α-quartz SiO$_{2}$(0001) slab terminated with 9.7 fluorine atoms per nm², etch step (*O)SiF3 + HF(g) + H2O(g) → *OH + H2O(g) + SiF4(g) (HF breaking the last Si-O back bond, with H2O as the proton's relay; once the site has reacted with 1 HF), computational cell spanning 1.44 nm² in the surface plane; rev-vdW-DF2//r2SCAN+rVV10 (remark: not checked against measurements); coadsorption energy E$_{coads}$ of both reactant molecules (negative = bound) -0.72 eV; reaction energy from separated reactants to separated products -0.19 eV; energy of reaction from infinitely separated reactants to surface-bound products prior to desorption -1.18 eV; energy cost of releasing both volatile products from the surface into the gas phase 0.99 eV